Computed values

r²SCAN predicts that TiSi$_{17}$N$_{24}$ (100) in Pm has an E$_{surf}$ of 2.3 J m-2.
r²SCAN gives Ti$_6$O$_2$N (2$\bar{1}$$\bar{1}$1) in P$\bar{3}$1m an E$_{surf}$ of 1.9 J m-2.